First-principles data

CH3CHC(O)CHCCHCHC* → CH3CHC(O)CHC* + CHCHC* on Ru(0001); optB88-vdW//rev-vdW-DF2 (remark: not checked against measurements); reaction energy with each species adsorbed separately 0.24 eV